| compound | case | functional | distance from central Y to ligand O [Å] | narrowest O–Y–O angle [deg] | largest angle subtended at Y by two O atoms [deg] |
|---|---|---|---|---|---|
| gaseous Y(OH)(OEt)2⁻ | doublet, anion of: diethoxo(hydroxo)yttrium | ωB97X-D3(BJ) | 2.068 | 109 | 111 |